First-principles data

With r2SCAN, we obtain for a (100)-oriented surface of Pd₅Au₂Zn₂ intermetallic in C2/m (11.2 Å thick film) a specific surface energy of 1.48 J/m^2.

Calculations on an I atom occupying a Te lattice site (I_Te) in Na₃TeF in Pm-3m (on 1 of 8 sublattice sites) with PBEsol (remark: doubtful) yield a ΔE_sub of 0.87 eV.

With LDA, we obtain for a (101)-oriented surface of zirconium molybdenum germanide (Zr₂MoGe₂) in P4/mbm (9.9 Å thick film) a work function of 4.00 eV.

With r2SCAN, we obtain for UPtSn intermetallic in P-62m an electronic DOS in a window of about ±0.2 eV centered on the Fermi energy of 0.835 states/eV per atom, a spin polarisation of the electronic states near the Fermi level of 62.12 % and a largest atomic spin magnetic moment of 2.628 Bohr magnetons.

With r²SCANh, we obtain for a neutral Sb-on-As antisite defect (Sb_As) (site 4 of 5) in ordered Ga₀.₂₅Al₀.₇₅As₀.₆₂₅Sb₀.₃₇₅ in Cm (supercell size: 48 atoms) a calculated largest E_g near the Fermi energy of 0.913 eV and a calculated electronic gap between occupied and empty levels of 0.913 eV.

With PET-OMat-S (machine-learned potential), we obtain for a (110)-oriented surface of Co₃Cu intermetallic in P4/mmm (3.5 Å thick film) a specific surface energy of 2.23 J/m^2.

Calculations on a (010)-oriented surface of ordered Cd₀.₈Hg₀.₂Te in Cm (4.6 Å thick film) with WC (remark: doubtful: it includes the strain energy of another functional's geometry) yield a specific surface energy of 0.24 J/m^2.

Calculations on SnGe₂Te₃ in Cm with HSE06 yield a calculated largest E_g near the Fermi energy of 0.640 eV and a calculated electronic gap between occupied and empty levels of 0.640 eV.